Simulation summary

Within HSE06 hybrid DFT, an osmium atom occupying a hafnium lattice site in monoclinic hafnium(IV) oxide (P2_1/c) (charge +1, spin 3/2, about C1 symmetry, nucleus: Hf with 7 O at 2.03 to 2.33 Å, 3.37 Å from the atom with the most spin) (remark: hardly checked against measurements for such a metal; the isotropic part lacks core polarization) is found to have a principal component of A(¹⁷⁷Hf) with the smallest absolute value of 6.89 MHz, a ¹⁷⁷Hf principal hyperfine coupling constant (middle by magnitude) of 7.33 MHz and a ¹⁷⁷Hf principal hyperfine coupling constant (largest in magnitude) of 8.69 MHz.